First-principles data

[r2SCAN] Ge4RuZn [I4/mcm]: Ge 4p orbital occupancy per atom = 2.7, normalized first moment of the occupied Ge 4p projected density of states about E_F = -4.45 eV
[r2SCAN] O13Ta2Te4 [P-1]: Ta 5d orbital occupancy per atom = 2.3, occupied Ta 5d band centre relative to the VBM = -4.16 eV, Te 5s orbital occupancy per atom = 1.4, occupied Te 5s band centre relative to the VBM = -8.03 eV, Te 5p orbital occupancy per atom = 1.8, occupied Te 5p band centre relative to the VBM = -4.47 eV
[r2SCAN] Al2GaSc [P4/mmm]: Al 3p orbital occupancy per atom = 2.1, normalized first moment of the occupied Al 3p projected density of states about E_F = -3.88 eV
[r2SCAN] CmMoO4Cl [Pc]: O 2p orbital occupancy per atom = 4.7, occupied O 2p band centre relative to the VBM = -2.80 eV, Cl 3p orbital occupancy per atom = 5.4, occupied Cl 3p band centre relative to the VBM = -1.41 eV